At the RPBE level, Mg substituting for Al at the Σ5 (210)[001] symmetric tilt grain boundary in L1_2-Al$_3$Sc (solute concentration at the boundary of 1 atom/1.12 nm²) (remark: not checked against measurements) shows a segregation energy from a substitutional site in bulk Al3Sc (negative if bound) (most stable site) of -0.16 eV.